First-principles data

crystal; functional; remark; result
zinc telluride/Al0.0625Ga0.9375Sb interface, strained to InAs (110); HSE06 + SOC; -; "ΔEv (ZnTe relative to Al0.0625Ga0.9375Sb) -0.795 eV; calculated band gap Eg of ZnTe 1.990 eV; calculated band gap Eg of Al0.0625Ga0.9375Sb 0.665 eV"
In0.125Al0.875As/germanium interface, strained to In0.125Al0.875As (110); HSE06 + SOC; -; "ΔEv (In0.125Al0.875As relative to Ge) -1.163 eV; calculated band gap Eg of In0.125Al0.875As 1.951 eV; calculated band gap Eg of Ge 0.492 eV"
Cd0.1875Mg0.8125S/germanium interface, strained to Ge (110); HSE06 + SOC; -; "ΔEv (Cd0.1875Mg0.8125S relative to Ge) -2.876 eV; calculated band gap Eg of Cd0.1875Mg0.8125S 3.899 eV; calculated band gap Eg of Ge 0.716 eV"
Ba0.5Sr0.5Hf0.25Ge0.75O3/La0.5Bi0.5ScO3 on La0.5Bi0.5ScO3(001); a dielectric-dependent hybrid + SOC; -; "ΔEv (Ba0.5Sr0.5Hf0.25Ge0.75O3 relative to La0.5Bi0.5ScO3) -0.954 eV; calculated band gap Eg of Ba0.5Sr0.5Hf0.25Ge0.75O3 3.652 eV; calculated band gap Eg of La0.5Bi0.5ScO3 3.841 eV"
lanthanum scandate/KTa0.75Sb0.25O3 interface, strained to SrHfO3 (001); a dielectric-dependent hybrid + SOC; -; "ΔEv (LaScO3 relative to KTa0.75Sb0.25O3) 0.155 eV; calculated band gap Eg of LaScO3 6.132 eV; calculated band gap Eg of KTa0.75Sb0.25O3 3.881 eV"
CdS0.375Se0.625/In0.8125Al0.1875As on InAs(110); HSE06 + SOC; -; "ΔEv (CdS0.375Se0.625 relative to In0.8125Al0.1875As) -0.914 eV; calculated band gap Eg of CdS0.375Se0.625 1.527 eV; calculated band gap Eg of In0.8125Al0.1875As 0.537 eV"
PbHf0.5Sn0.5O3/lead metastannate interface, strained to PbSnO3 (001); a dielectric-dependent hybrid + SOC; -; "ΔEv (PbHf0.5Sn0.5O3 relative to PbSnO3) 0.043 eV; calculated band gap Eg of PbHf0.5Sn0.5O3 3.751 eV; calculated band gap Eg of PbSnO3 3.003 eV"
lanthanum gallate/sodium niobate interface, strained to LaGaO3 (001); a dielectric-dependent hybrid + SOC; -; "ΔEv (LaGaO3 relative to NaNbO3) 0.019 eV; calculated band gap Eg of LaGaO3 5.822 eV; calculated band gap Eg of NaNbO3 3.519 eV"
aluminum nitride/Al0.8125Ga0.1875N interface, strained to AlN (0001); HSE06 + SOC; this method failed a lab check: barrier for holes; ΔEv (AlN relative to Al0.8125Ga0.1875N) -0.088 eV
PbZr0.75Ti0.25O3/strontium zirconate interface, strained to SrZrO3 (001); a dielectric-dependent hybrid + SOC; -; "ΔEv (PbZr0.75Ti0.25O3 relative to SrZrO3) 1.339 eV; calculated band gap Eg of PbZr0.75Ti0.25O3 3.228 eV; calculated band gap Eg of SrZrO3 5.925 eV"
Zn0.3125Mg0.6875S/germanium interface, strained to GaAs (110); HSE06 + SOC; -; "ΔEv (Zn0.3125Mg0.6875S relative to Ge) -2.817 eV; calculated band gap Eg of Zn0.3125Mg0.6875S 3.848 eV; calculated band gap Eg of Ge 0.711 eV"
Al0.375Ga0.625N/Al0.125Ga0.875N on GaN(0001); HSE06 + SOC; this method failed a lab check: barrier for holes; ΔEv (Al0.375Ga0.625N relative to Al0.125Ga0.875N) -0.109 eV
KTa0.25Nb0.75O3/calcium zirconate interface, strained to SrTiO3 (001); a dielectric-dependent hybrid + SOC; -; "ΔEv (KTa0.25Nb0.75O3 relative to CaZrO3) 0.197 eV; calculated band gap Eg of KTa0.25Nb0.75O3 3.118 eV; calculated band gap Eg of CaZrO3 6.229 eV"
MgS/AlP0.6875Sb0.3125 on GaAs(110); HSE06 + SOC; -; "ΔEv (MgS relative to AlP0.6875Sb0.3125) -2.737 eV; calculated band gap Eg of MgS 4.532 eV; calculated band gap Eg of AlP0.6875Sb0.3125 1.407 eV"
YAl0.5Sc0.5O3/KTa0.25Sb0.75O3 interface, strained to SrTiO3 (001); a dielectric-dependent hybrid + SOC; -; "ΔEv (YAl0.5Sc0.5O3 relative to KTa0.25Sb0.75O3) 0.655 eV; calculated band gap Eg of YAl0.5Sc0.5O3 6.756 eV; calculated band gap Eg of KTa0.25Sb0.75O3 3.582 eV"
calcium hafnate/LaAl0.25Sc0.75O3 interface, strained to Ca0.5Pb0.5SnO3 (001); a dielectric-dependent hybrid + SOC; -; "ΔEv (CaHfO3 relative to LaAl0.25Sc0.75O3) -0.490 eV; calculated band gap Eg of CaHfO3 6.668 eV; calculated band gap Eg of LaAl0.25Sc0.75O3 6.265 eV"
β-Al0.25Ga1.75O3/β-Ga2O3 on β-Al0.5Ga1.5O3(010); a dielectric-dependent hybrid + SOC; this method failed a lab check: barrier for holes; ΔEv (β-Al0.25Ga1.75O3 relative to β-Ga2O3) 0.023 eV
potassium tantalate/barium stannate interface, strained to NdScO3 (001); a dielectric-dependent hybrid + SOC; -; "ΔEv (KTaO3 relative to BaSnO3) 0.368 eV; calculated band gap Eg of KTaO3 3.717 eV; calculated band gap Eg of BaSnO3 3.632 eV"
yttrium scandate/Sr0.5Pb0.5SnO3 interface, strained to NdScO3 (001); a dielectric-dependent hybrid + SOC; -; "ΔEv (YScO3 relative to Sr0.5Pb0.5SnO3) -0.439 eV; calculated band gap Eg of YScO3 6.420 eV; calculated band gap Eg of Sr0.5Pb0.5SnO3 3.345 eV"
sodium niobate/lead hafnate interface, strained to KNbO3 (001); a dielectric-dependent hybrid + SOC; -; "ΔEv (NaNbO3 relative to PbHfO3) -0.586 eV; calculated band gap Eg of NaNbO3 3.134 eV; calculated band gap Eg of PbHfO3 3.058 eV"
LaAl0.25Sc0.75O3/K0.5Ag0.5NbO3 on LaAl0.25Sc0.75O3(001); a dielectric-dependent hybrid + SOC; -; "ΔEv (LaAl0.25Sc0.75O3 relative to K0.5Ag0.5NbO3) -0.399 eV; calculated band gap Eg of LaAl0.25Sc0.75O3 6.285 eV; calculated band gap Eg of K0.5Ag0.5NbO3 2.712 eV"
β-Al0.5Ga1.5O3/β-Al0.25In0.25Ga1.5O3 on β-Al0.5Ga1.5O3(010); a dielectric-dependent hybrid + SOC; this method failed a lab check: barrier for holes; ΔEv (β-Al0.5Ga1.5O3 relative to β-Al0.25In0.25Ga1.5O3) -0.003 eV
β-Al0.75In0.25GaO3/β-Al1.25Ga0.75O3 interface, strained to β-Al1.25Ga0.75O3 (010); a dielectric-dependent hybrid + SOC; this method failed a lab check: barrier for holes; ΔEv (β-Al0.75In0.25GaO3 relative to β-Al1.25Ga0.75O3) 0.162 eV
SrSn0.5Ti0.5O3/YGaO3 interface, strained to SrTiO3 (001); a dielectric-dependent hybrid + SOC; -; "ΔEv (SrSn0.5Ti0.5O3 relative to YGaO3) -0.229 eV; calculated band gap Eg of SrSn0.5Ti0.5O3 5.305 eV; calculated band gap Eg of YGaO3 5.972 eV"